DFT results

- Ru3IrAs9Te3 in R3, temperature: 300, grain: 50: Boltzmann equation in PET-MAD, on a structure that the potential relaxed and DFT didn't κl,avg (grain size 50 nm, 300 K, MLIP-BTE) 3.44 W/mK